According to r2SCAN+D3(BJ), ZrSnSSe3 in P3m1, No. 156 has a mean electron mass of 0.44 electron masses.
According to PBE+D3(BJ), AlB3N4 in Imm2, No. 44 (under 2 GPa pressure) has a mean electron mass of 0.56 electron masses.